Compound	Symmetry	System	Theory	Calculated smallest direct gap [eV]
WSeTe	-	sheet, +2.4% biaxial strain in its plane	HSE06@PBE	1.463
ordered Sn0.5Ge0.5C	Cm	(001) plane strained biaxially by +1%	HSE06@PBE	2.660
AlAs3Ga2	Imm2	-	B3LYP	2.020
CdBeSSe	P3m1	-	HSE06@PBE	2.001